First-principles data

[PBE] ordered Mg0.5Cd0.5Te [No. 160], (0001)-plane biaxial strain: -1%: direction-averaged hole mass mh (harmonic mean) = 0.266 m0
[PBEsol] La2ScAlO6 [I4/m], on the lattice of Lu2ScAlO6: direction-averaged hole mass mh (harmonic mean) = 0.942 m0
[LDA] CaSn2CdO4 [No. 6] (remark: doubtful): direction-averaged hole mass mh (harmonic mean) = 1.488 m0
[PBE] ditantalum pentoxide [No. 65], (100)-plane biaxial strain: +2% (remark: doubtful): direction-averaged hole mass mh (harmonic mean) = 2.365 m0
[GLLB-SC] ordered Sn0.5Ge0.5Se [No. 26], +2% [100] uniaxial strain: direction-averaged hole mass mh (harmonic mean) = 0.399 m0
[PBEsol] Mg2Sn2S3Se [No. 6]: direction-averaged hole mass mh (harmonic mean) = 0.304 m0
[PBEsol] ScSbSe3, sheet: direction-averaged hole mass mh (harmonic mean) = 0.388 m0
[r2SCAN] silicon monophosphide, two-dimensional structure, biaxial strain ε∥ = -1%: direction-averaged hole mass mh (harmonic mean) = 0.556 m0
[revPBE] Ge4SnSiN8 [No. 160]: direction-averaged hole mass mh (harmonic mean) = 0.739 m0
[LAK] Hf2Zr3S7Se3 [P3m1]: direction-averaged hole mass mh (harmonic mean) = 0.380 m0
[PBE] Si2CO6 [No. 5], +1.2% [010] uniaxial strain: direction-averaged hole mass mh (harmonic mean) = 2.569 m0
[r2SCAN] Pb3Hg2S5 [No. 12]: direction-averaged hole mass mh (harmonic mean) = 0.647 m0
[PBE+D3] PbSnO2 [No. 99], +2% [001] uniaxial strain: direction-averaged hole mass mh (harmonic mean) = 1.958 m0, E(ε) − E(0) = 0.528 meV/atom, axial stress under uniaxial loading (tensile positive) = 0.409 GPa
[PBE+D3(BJ)] WSSe [No. 187], -3% biaxial strain in (0001), no Poisson relaxation (remark: doubtful): direction-averaged hole mass mh (harmonic mean) = 0.635 m0
[r2SCAN] BiAlSe3 [R3c]: direction-averaged hole mass mh (harmonic mean) = 0.470 m0
[rev-vdW-DF2] MgGeO2 [No. 36]: direction-averaged hole mass mh (harmonic mean) = 0.968 m0
[WC] manganous chloride, two-dimensional structure: direction-averaged hole mass mh (harmonic mean) = 1.053 m0, in-plane ⟨Y2D⟩ = 34.10 N/m, largest local magnetic moment (spin contribution) = 4.618 Bohr magnetons
[r2SCAN+D3(BJ)] Cd4Se2STe [Pmm2], +3% uniaxial strain along [100], other dimensions held: direction-averaged hole mass mh (harmonic mean) = 0.256 m0
[vdW-DF-C09] ordered Sn0.5Ge0.5S [No. 1]: direction-averaged hole mass mh (harmonic mean) = 0.311 m0, energy difference ΔE with respect to the Pmn21 ordered configuration = -1.376 meV/atom
[r2SCAN] Li5AgO2S [No. 123], -0.75% [100] uniaxial strain: direction-averaged hole mass mh (harmonic mean) = 1.164 m0
[PBEsol] lithium orthoantimonate [No. 31], under 3 GPa pressure: direction-averaged hole mass mh (harmonic mean) = 1.120 m0
[PBE] Mg5ZnO6 [No. 12], (010)-plane biaxial strain: +1.5% (remark: doubtful): direction-averaged hole mass mh (harmonic mean) = 1.512 m0
[PBE] Sn2Ge2STe3 [No. 8]: direction-averaged hole mass mh (harmonic mean) = 0.131 m0
[GFN1-xTB (tight binding)] HfSi2N4 [R3m] (remark: doubtful): direction-averaged hole mass mh (harmonic mean) = 2.273 m0